DFT results

When a film of MgAl2C2(0001) (P-3m1) on Pr2O2Te(101) (I4/mmm) is calculated with r²SCAN+rVV10, the ideal work of separation (W_sep) is 0.791 J m⁻², the shortest distance across the interface is 1.82 Å and the interface dipole potential is 1.70 eV.

When a film of ScAlN2(110) (Pmc2_1) [wurtzite (10-10)] on Bi12SiO20(110) (I23) is calculated with r²SCAN+rVV10, the ideal work of separation (W_sep) is 1.92 J m⁻², the shortest distance across the interface is 1.84 Å and the interface dipole potential is 0.136 eV.